Computed values

| Compound | Space group | System | Theory | Remark | Mean outward shift of the defect site's first shell of neighbours [Å] | Largest shift of a host atom [Å] |
|---|---|---|---|---|---|---|
| Ga2PSb | R3m | neutral Sb-on-P antisite, 28-atom cell | PBE | - | 0.208 | 0.238 |
| Li2TaNbO6 | R3 | neutral Ta vacancy, 40-atom cell | PBE | - | 0.300 | 0.679 |
| InGaN2 | P-4m2, #115 | V(Ga)× defect, 32-atom cell | PBEsol | - | 0.323 | 0.325 |
| R8 Si | R-3 | neutral Si vacancy (site 2 of 2), 32-atom cell | PBEsol | - | 0.045 | 0.716 |
| Ti3HfCN3 | R3m, #160 | V(Hf)× defect, 32-atom cell | PBE | - | 0.062 | 0.101 |
| Cd3S2Se | P3m1 | neutral S-on-Se antisite, 24-atom cell | PBE | - | -0.080 | 0.102 |
| Cd3Zn3S5Se | P3m1, #156 | Zn(Cd)× defect (site 3 of 3), 36-atom cell | PBEsol | - | -0.162 | 0.174 |
| LuCu4Al8 | Immm, #71 | Lu(Cu)× defect, 26-atom cell | PBE | - | 0.119 | 0.172 |
| NbP | I41md, #109 | V(Nb)× defect, 36-atom cell | PBE | - | -0.024 | 0.063 |
| NiSb2O4 | P42/mbc, #135 | V(Sb)× defect, 28-atom cell | PBEsol | not the ground state | 0.100 | 0.648 |
| FePtNi6 | P4/mmm, #123 | V(Fe)× defect, 32-atom cell | PBEsol | - | -0.022 | 0.035 |
| Si8CGe7 | P1, #1 | Si(Ge)× defect (site 2 of 4), 32-atom cell | r²SCAN | - | -0.036 | 0.041 |
| ThRu2B2 | Fddd, #70 | V(Th)× defect, 30-atom cell | r²SCAN | - | 0.026 | 0.122 |
| GeSi2 | C2/m, #12 | V(Si)× defect (next to 2 Ge and 2 Si), 36-atom cell | PBE | - | -0.193 | 0.268 |
| GeSi5N8 | I-4 | neutral N vacancy (next to 3 Si), 28-atom cell | PBE | - | -0.046 | 0.169 |
| Hf2SSeTe2 | P3m1 | neutral S vacancy, 24-atom cell | PBE+D3(BJ) | - | 0.053 | 0.054 |